Computed values

Compound  Symmetry  System  Method  Remark  Result
near-interface O vacancy in HfO2/SiO2/strained Si0.75Ge0.25(001) (in-plane lattice constant of Si)  -  1.3 Å into amorphous SiO2 from interface 1, the upper Si0.75Ge0.25(001) face against SiO2, site bonded to 2 Si  hybrid DFT (HSE06)  one site in one model; a metastable level; not converged with the cell's size; this method missed its lab check  vertical CTL from q = +2 to q = +1 with respect to the Si0.75Ge0.25 VBM 0.71 eV; Franck-Condon relaxation energy in charge state +1 after the vertical transition from +2 0.55 eV; ΔQ = (Σ mi ΔR_i²)^½ between charge states +2 and +1 3.5 amu^½ Å
alpha-Al2O3  R-3c  C on Al's site next to Mg on Al's site, charge +3, spin 3/2, about C1 symmetry, nucleus: O with 4 Al at 1.88 to 2.07 Å, 4.46 Å from the atom with the most spin  r2SCAN on HSE06 geometries  the ground state is unsure; in a test radical the isotropic part was over 25% off the all-electron value  ¹⁷O A_iso -13.3 MHz; anisotropic part b of the ¹⁷O hyperfine interaction (A∥ = a_iso + 2b) -13.5 MHz
baddeleyite-type hafnium oxide  -  (F_O–S_O) defect complex, charge 0, spin 1/2, on the O site with 3 Hf at a mean 2.08 Å and the O site with 3 Hf at a mean 2.08 Å, about C1 symmetry, nucleus: Hf with 6 O at 2.03 to 2.32 Å and 1 S at 2.40 Å, 4.45 Å from the atom with the most spin  DD-PBE0 on HSE06 geometries  this charge is never the stable one  Voronoi spin population of the atom 0.006 electrons
first intermediate in the aqueous cleavage of the Si-Si bond of SiF3-SiH3 (a cluster model of silicon) by water (helped by NH3)  -  3 further explicit waters, etchant at 1 mol/L, associative path; at this point: adduct  B3LYP-D4/C-PCM  -  Si–Si_LG distance (LG: leaving group) 2.347 Å; new-bond length d(Si–O) 1.668 Å; angle θ between the newly formed bond and the bond to the leaving group (LG) 125 °
a-Si:H with C_H = 10 at.% (simulation cell: H12Si108)  -  reaction Si-H + HCl → Si-Cl + H2 of one molecule with one Si-H bond, one bond chosen as typical (1.49 Å), attacked Si coordinated by 2 H and 2 Si, leaving H by 1 Si  transition-state theory on r2SCAN+rVV10  not checked against measurements; a learned potential made the glass; some cells of the glass have a lower form; no tunnelling or back reaction  lg r at 400 °C (reaction frequency r per bond in s⁻¹, gas uptake equilibrated at 1 bar) -6.4; lg r at 900 °C (reaction frequency r per bond in s⁻¹, gas uptake equilibrated at 1 bar) -1.1
Cl loss from MoO2Cl2* to give MoO2Cl* and Cl* on the Si-terminated (110) facet of Mo3Si already carrying 5.9 I adatoms per nm²  -  1.35 nm² surface supercell  rev-vdW-DF2  this method missed its lab check on clean surfaces' barriers; the barrier may be far too high, as the path may not begin at the reactant's lowest pose; the layer rearranges into a higher form than its reference, and a lower one may exist  energy barrier for the surface reaction from the adsorbed initial state 1.04 eV; transition-state energy referenced to the vapour-phase reactant 0.38 eV
SiF adlayer on the Si/Ti-terminated Ti5Si3(0001) surface  -  1.44 nm² surface supercell  RPBE//rev-vdW-DF2  not checked against measurements  mean formation energy per adsorbate at 9.7 per nm², referenced to HF(g), SiH4(g) and H2(g) -1.02 eV; mean formation energy per adsorbate at 12.5 per nm², referenced to HF(g), SiH4(g) and H2(g) -0.86 eV; mean formation energy per adsorbate at 13.2 per nm², referenced to HF(g), SiH4(g) and H2(g) -0.80 eV; mean formation energy per adsorbate at 14.6 per nm², referenced to HF(g), SiH4(g) and H2(g) -0.70 eV
clean TiN(100) surface  -  surface Ti atom (bonded to 5 N, and to C of the adsorbate; 0.1 Å above the adsorbate-free surface's top heavy atom; one of 2 alike) beside intact adsorbed C2H2, θ = 0.86 nm⁻²  PBEsol ΔSCF on r2SCAN+rVV10 geometries  its lab check passed, but had no case like this; its calibration, in a metal, may not carry over  Ti 2p3/2 binding energy (referenced to the Fermi level, calibrated to one measured line) 454.90 eV
Ti2AlN  P63/mmc  point defect Pt_Ti  optB86b-vdW on r2SCAN geometries  not checked against measurements  dissolution energy of Pt with elemental bulk Pt and Ti as reference states 1.96 eV
InGaZnO4 (amorphous, OH coverage 6.9 nm⁻²)  -  reaction O-H* + SnCl4 → O-SnCl3* + HCl (first ligand exchange), 1.16 nm² surface cell  r2SCAN+rVV10  one patch of a glass that a learned potential made; other bonds change too  d(Sn–O) of the new bond in the product 2.08 Å
amorphous InGaZnO_x (In/Ga/Zn molar ratio 2/1/2)  -  In atom (with a share of the trapped electrons; neighbours O at 2.15, 2.18, 2.26, 2.28 and 2.41 Å; nearest metal In at 2.98 Å; 2.29 Å from the defect) at an O vacancy holding one H (charge -1; as H on metal; the missing O was bonded to 3 In and 1 Zn; nearest metals In at 1.8 Å, In at 2.2 Å, Zn at 2.2 Å, In at 2.3 Å and Zn at 3.7 Å)  r2SCAN ΔSCF  not checked against measurements; a learned potential made the glass; it may ionize in a larger cell; metals trap two of the electrons, and in HSE06 such forms are almost never as stable as charge +1; without the cell's charged background, about 0.2 eV higher per unit of positive charge  EB(In 3d) − ⟨EB(In 3d, defect-free film)⟩ -0.27 eV
cubic Y2O3  Ia-3  Ni on Y's site, charge +1, on the Y site with 6 O at 2.28 Å, atom: O with 1 Ni at 1.99 Å and 3 Y at 2.33 to 2.36 Å, 2.0 Å from the defect  r2SCAN ΔSCF  such values missed their lab check  O 1s core-level shift (CLS) referenced to the ideal bulk crystal 0.19 eV; initial-state contribution to the O 1s core-level shift relative to the perfect crystal 0.84 eV; final-state term of the O 1s CLS (referenced to the defect-free bulk) -0.65 eV
clean Ge(100)-p(2×2) with buckled dimers  -  reaction H2 → H* + H* (dissociative adsorption), surface cell area 1.28 nm²  HSE06-D3(BJ)//r2SCAN+rVV10  r2SCAN+rVV10 missed its lab check on barriers  activation barrier from the adsorbed state 0.75 eV; ETS relative to separated reactants 0.65 eV; reverse activation energy 1.62 eV; energetic span δE, max(Ej − Ei) with state j after state i 0.75 eV
amorphous InGaZnO_x (In/Ga/Zn molar ratio 2/1/3)  -  In atom (bonded to 6 O; 3.69 Å from the defect) at an O vacancy holding two H (charge 0; as two H on metals; the missing O was bonded to 3 In and 1 Zn; nearest metals In at 2.0 Å, In at 2.1 Å, Zn at 2.5 Å, In at 2.6 Å and Zn at 3.2 Å)  DFT (r2SCAN)  not checked against measurements; a learned potential made the glass; with the core hole its sign may differ  In 1s binding energy shift in the initial-state approximation, relative to the In mean in the pristine film -0.01 eV; initial-state contribution to the In 1s binding energy shift, referenced to the same atom with no defect present 0.03 eV
MgO/ZnO superlattice (rock salt, (111) orientation)  -  space group R-3m, 1 then 1 cation planes repeated, stress-free, pseudocubic axes c ≥ b ≥ a  PBEsol on r2SCAN+rVV10 geometries  not checked against measurements  mean Born dynamical charge of oxygen in the a direction -2.16 e; average Born dynamical charge of O along b -2.16 e; average Born effective charge of O along the c axis -2.16 e
uncovered (111) face of palladium  -  Cl atom (bonded to 3 Pd of the surface) of the adsorbed product of the step TiCl4 → TiCl3* + Cl*, θ = 0.95 nm⁻²  PBEsol ΔSCF on r2SCAN+rVV10 geometries  its lab check passed, but had no case like this; the product may have lower forms  Cl 2p3/2 binding energy (referenced to the Fermi level, calibrated to one measured line) 198.12 eV
protolytic elimination of CH4 from Sn(CH3O)2(CH3)2 + CH3OH to form Sn(CH3O)3(CH3) in the gas phase  -  -  ωB97M-V//ωB97X-D3(BJ)  this method missed its lab check on activation energies  enthalpy of the singlet transition state relative to the separated reactants at 298 K 116.8 kJ mol⁻¹
uncovered (111) face of iridium  -  intact adsorbed PCl3, θ = 0.98 nm⁻²  r2SCAN on r2SCAN+rVV10 geometries  at best metastable, as a reacted form is lower  Φ (with adsorbate) 5.14 eV
Al4Sb3As  P-43m  Pb on Al's site, an ordered alloy  r2SCAN+rVV10  -  no. of unpaired electrons for defect charge +1 0.0; no. of unpaired electrons for defect charge 0 1; no. of unpaired electrons for defect charge -1 0.0; on-site magnetic moment of Pb in the 0 charge state, integrated over the PAW sphere 0.08 μ_B
free-standing Hf0.5Zr0.5O2 slab (parent phase: tetragonal P42/nmc, orientation: (101), cation layers: 6)  -  indexing cell 3.6 × 3.6 × 5.2 Å, Hf–Zr alternating-plane order, bare faces, 2 Sc-for-Hf and 1 O vacancy per 45 Å² cell, dopants in the surface cation layer  r2SCAN+rVV10  this method missed its lab check; the doped film is only metastable; the doped film is only metastable with the dopants in the middle; includes a rearrangement of a face with the dopants in the middle  Sc dopant segregation energy from the center of the film (negative favors segregation) -0.518 eV per Sc
gas-phase dissociation RuH(iPr-amd)(CO)2 → RuH(iPr-amd)(CO) + CO  -  iPr-amd: N,N'-diisopropylacetamidinato  ωB97M-V//ωB97X-D3(BJ)  not checked against measurements; far from the other functionals  bond dissociation energy D_0 2.08 eV
bilayer of H-MoSeTe (Se-Mo-Te from the bottom) in AbA CaC stacking  -  atomic planes listed from the bottom, A/B/C for anions and a/b/c for cations  optB86b-vdW  not checked against measurements  valence-band maximum (VBM) vs. vacuum above the slab -4.330 eV; CB edge position vs. top vacuum level -3.604 eV
additional Br atom in a-TiSi  -  ensemble average over cells  DFT (r2SCAN)  not checked against measurements; a site's energy may be too low, if the glass itself settled; a most stable site has a host atom moved to another place, and a lower one may have been missed; a learned potential made the glass  zero-point correction to the solution energy at the most stable site from Br2 gas 0.02 eV
amorphous InGaZnO_x (In/Ga/Zn molar ratio 3/2/1)  -  In atom (bonded to 5 O at 2.06 to 2.40 Å), sample 6, generated by quenching, no defect introduced  HSE06 on r2SCAN geometries  such values missed their lab check, which had only other elements; a learned potential made the glass  quadrupole coupling constant C_Q of ¹¹⁵In 145 MHz